DFT results

According to rev-vdW-DF2//r2SCAN+rVV10, the reaction B-O-H* + SiCl4 → B-O-SiCl3* + HCl (next cycle's ligand exchange; following O-H* + BCl3 → O-BCl2* + HCl and then O-BCl2* + H2O → O-BCl(OH)* + HCl and then O-BCl(OH)* + H2O → O-B(OH)2* + HCl; the grafted B is bonded to one O of the surface) on OH-terminated α-cristobalite SiO2(101) with 4.9 OH nm⁻² as single silanols (periodic cell with a 1.63 nm² cross section) (remark: not checked against measurements) has an adsorption energy prior to reaction (negative values indicate binding) of -0.41 eV, an overall reaction energy ΔE (isolated reactants → isolated products) of -0.06 eV, an energy of reaction ΔE_r at the most favourable site studied (reactants and products both separated) of -0.19 eV, an energy of reaction with all products still adsorbed, relative to the isolated reactants of -0.47 eV and an energy cost of releasing the product molecule from the surface into the gas phase of 0.41 eV.